Rb3Tl4Br7 in Cmmm by r²SCAN+rVV10 => atomic volume 32.1 Å³/atom